At the r²SCAN+rVV10 level, CuGeTe4 (C2/m) shows a volume of 25.1 Å³/atom.
At the r²SCAN+U level, CaMo(PO4)2 (C2/m) shows a volume of 12.6 Å³/atom.
According to r²SCAN+rVV10 shifted to the HSE06 gap, Sb2Te2S (Pnma, orthorhombic) has a static refractive index n(0) of 6.61, a clamped-ion dielectric permittivity ε(∞) of 43.7, a n at 589 nm of 4.06, a long-wavelength birefringence of 5.656, a birefringence value (Δn) at λ = 589 nm of 3.358 and a direct optical absorption onset E_onset at 1 μm⁻¹ of 0.45 eV.
At the r2SCAN level, Sc2ZnIn3 (Fmmm) shows a principal component of the electric field gradient at the zinc site of 3.41 ×10²¹ V/m², a Zn quadrupolar asymmetry parameter η_Q of 0.02, an absolute value of eQV_zz/h at the zinc nucleus of 10.1 MHz and a highest pure quadrupole resonance frequency of zinc of 3.02 MHz.
At the r²SCAN+rVV10 level, KCuPaTe3 (potassium copper protactinium telluride) (Cmcm, orthorhombic) shows a mean Bader atomic volume of potassium of 21.9 Å³, a mean Bader atomic volume of copper of 16.5 Å³, a mean Bader atomic volume of protactinium of 22.7 Å³ and a mean Bader atomic volume of tellurium of 43.4 Å³.
According to r²SCAN shifted to the HSE06 gap, the Hf-Co-Ir-Bi compound Hf2CoIrBi2 (Pm, monoclinic) has an index of refraction for b-polarized light (589 nm) of 4.98, a refractive index at 589 nm at 20° to the c axis of 4.99 and a principal refractive index at 589 nm (30° from a) of 5.01.
At the r2SCAN level, Pt4B3 (C2/c) shows a Pt-5d N(E_F) per eV per Pt atom of 0.20 and a B-2p N(E_F) per eV per B atom of 0.18.
According to r²SCAN+rVV10, BaMo6Te8 (R-3) has a D(E_F) with spin-orbit interaction of 0.31 per eV per atom.